DFT results

Calculations on Ni5Pt7 intermetallic (#65) with DFT-r2SCAN yield a Ni 3d PDOS per atom integrated over occupied states of 8.7, a mean energy of the filled nickel 3d states measured from the Fermi level of -2.16 eV, a Pt 5d PDOS per atom integrated over occupied states of 9.0 and a mean energy of the filled platinum 5d states measured from the Fermi level of -3.58 eV.
With DFT-r2SCAN, we obtain for scandium iridium platinum germanide (Sc2IrPt3Ge4) (#115) a ⟨ε2^inter⟩ (800–2500 nm) of 24.
Calculations on Ca2CuGa7 intermetallic (#115) with DFT-r2SCAN yield a real part ε1 of the complex permittivity for 633 nm light of 4.1 and an absorptive part ε2 of the complex permittivity for 633 nm light of 28.
Calculations on V2Si2O7 (#2) with r2SCAN+U yield a computed Eg^dir of 1.68 eV.
With DFT-r2SCAN, we obtain for Rh5GaAl2 intermetallic (#55) an interband part of Im ε(ω) at a photon energy of 3 eV of 14 and an interband part of Im ε(ω) at a photon energy of 5 eV of 5.6.
With DFT-r2SCAN, we obtain for TiMnCoSn intermetallic (#216) a d ln M/d ln V of 1.09 and a bulk modulus of 122 GPa.
Calculations on Y3CoNi8 intermetallic (#166) with DFT-r2SCAN yield a DOS at EF of 0.93 per eV per atom.
Calculations on copper nickel fluoride (Cu3NiF6) (#2) with r2SCAN+U (remark: metallic, and in good metals electrons carry most of the heat) yield a bulk-to-shear modulus ratio of 3.12, a longitudinal wave velocity of 3.62 km/s, a shear-wave speed cs of 1.72 km/s, an average speed of sound of 1.93 km/s, a Debye temperature TD of 241 K and a κph,min of 0.69 W/m·K.